CCSD(T)//ωB97X-D3(BJ) predicts that the gas-phase dissociative electron attachment e⁻ + AlMe(NH2)2 → AlMe(NH2) + NH2⁻ (remark: not checked against measurements) has a minimum energy thermochemically required for the reaction at 0 K of 3.91 eV.
r2SCAN with half a core hole gives a hydroxyl's O at interstitial H (charge +1) in a-InZnO (In:Zn = 1:3) (remark: such values missed their lab check; a learned potential made the glass; some sites include a lasting rearrangement of the glass) a mean of 15 site-resolved O K-edge NEXAFS onsets (threshold of 0.25 Mb, spectra broadened by 1 eV and calibrated to the experimental peak of ZnO) of 533.45 eV, an O K-edge onset (σ = 0.25 Mb, 1 eV broadening, calibrated to expt. ZnO peak, min. of 15 sites) of 532.76 eV, an O K-edge XANES onset energy (maximum across 15 sites, 0.25 Mb cross-section criterion, 1 eV broadening, energy scale aligned with the measured ZnO peak) of 534.03 eV, a variability (1 SD) of the O K-edge absorption threshold across 15 sites of 0.40 eV, an O K-edge absorption onset averaged over the 3 sites bonded to 1 In and 2 Zn (0.25 Mb threshold, 1 eV broadening, calibrated to the measured ZnO peak) of 533.40 eV and an average K-edge X-ray absorption threshold of the 9 oxygen sites bound to 3 Zn, taken where the cross section reaches 0.25 Mb with 1 eV broadening and calibration against the measured peak of ZnO of 533.69 eV.
LAK on r2SCAN geometries predicts that an O atom (neighbours Ga at 1.84 Å (which has 3 O), Zn at 2.15 Å (4 O), In at 2.40 Å (6 O), In at 2.44 Å (6 O); 2.35 Å from the defect) at an O vacancy (charge +1; the missing O was bonded to 1 In and 3 Ga; nearest metals Ga at 1.6 Å, Ga at 1.8 Å, Ga at 2.3 Å, In at 2.4 Å and Ga at 3.2 Å) in amorphous phase of In-Ga-Zn-O with 1:3:2 cation stoichiometry (remark: a learned potential made the glass; this form is never the stable one in HSE06) has a s-like net spin within the atom's PAW radius of 0.006 electrons and a p-orbital spin population in the atom's PAW sphere of 0.085 electrons.
r2SCAN on r2SCAN+rVV10 geometries predicts that a free-standing (210) film of 16 cation layers cut from rock salt (Fm-3m) MgO (2×1 cell, with 4 H2O taken up on each face per 39 Å² cell) (remark: not checked against measurements) has an energy relative to the bulk rock salt (Fm-3m) phase and free H2O at 0 K of -91.5 meV per cation.
HSE06 (partly with r2SCAN force constants) + T-matrix and Boltzmann transport predicts that a $\mathrm{H_{P}}$ center in zinc-blende InP (charge state +2, off-center H, free-carrier scattering neglected, defect concentration 1×10²⁰ cm⁻³) (remark: the same calculation in r2SCAN missed its lab check on dopants that give free carriers; the defect's scattering is probably a little low) has a κ$_{ph}$ at 300 K for a 20 nm phonon-boundary scattering length of 3.27 W/(m K), a κ$_{ph}$ at 300 K for a 100 nm phonon-boundary scattering length of 5.73 W/(m K) and a κ$_{ph}$ at 300 K for a 1000 nm phonon-boundary scattering length of 8.90 W/(m K).
r²SCAN predicts that interstitial O in a non-crystalline In-Ga-Zn mixed oxide (In:Ga:Zn = 1:4:1 by moles of metal) (at a site where it rests at charge 0 as a peroxide ion, with O bonded to Ga at 1.90 Å, Zn at 2.00 Å, and O bonded to Ga at 2.00 Å, Ga at 2.18 Å, Fermi level at the conduction band minimum, against ½O2) (remark: a learned potential made the glass; not checked against measurements, and a related check on crystals missed; a single hole may be bound too weakly; one site in one model) has a formation energy at charge -1 of -0.58 eV.
r2SCAN + a Boltzmann size-effect model predicts that NiCuSb$_{2}$ (space group P$\bar{3}$m1) ((0001) single crystal, transport along [11$\bar{2}$0], fully diffuse surface scattering (p = 0)) (remark: not checked against measurements; its bulk resistivity comes from a calculation that missed its lab check) has a thin-film resistivity at 295 K and 5 nm thickness of 18.3 uOhm cm, a thin-film resistivity at 295 K and 10 nm thickness of 13.2 uOhm cm and a thin-film resistivity at 295 K and 20 nm thickness of 10.5 uOhm cm.
ωB97M-V/C-PCM//B3LYP-D4 gives Si–C bond cleavage by aqueous OH⁻ in the low-k organosilicate cluster model Si(OH)$_{3}$-CH$_{3}$ (with 3 extra explicit water molecules and 1 M etchant, via an associative route) (remark: this method missed its lab check) a Gibbs free energy of association of the separated reactants into the reactant complex at 25 °C of -3.8 kJ mol⁻¹, a free energy of the Si–O bond-forming transition state TS1 relative to the isolated reactants at 25 °C of 47.3 kJ mol⁻¹, a ΔG of the adduct intermediate with respect to the separate reactants at 25 °C of 35.4 kJ mol⁻¹, a ΔG‡(TS2) with respect to the separated reactants for Si–C scission with H transfer at 25 °C of 113.8 kJ mol⁻¹ and a free energy of the product complex with respect to the isolated reactants at 25 °C of -97.5 kJ mol⁻¹.